Crystal  Case  Theory  Remark  Result
α-cristobalite SiO2(101) with 4.9 single silanols per nm²  C atom (in a molecule with no bond to the surface; bonded to 3 H and C; one of 2 alike) of intact adsorbed Hf(MeCp)2Me(OMe), coverage 0.61 per nm²  HSE06 ΔSCF on r2SCAN+rVV10 geometries  its lab check passed, but had no case like this  C 1s binding energy (referenced to the vacuum level of the adsorbate-free surface, calibrated to one measured line) 290.23 eV
adsorbate-free Ru (0001) facet  C atom (bonded to H and 2 C; one of 2 alike) of intact adsorbed MgCp2, θ = 0.99 nm⁻²  PBEsol ΔSCF on r2SCAN+rVV10 geometries  its lab check passed, but had no case like this; partly dissociated, with a bond stretched by over 18%  EB(C 1s) (EF = 0, calibrated to one experimental line) 284.38 eV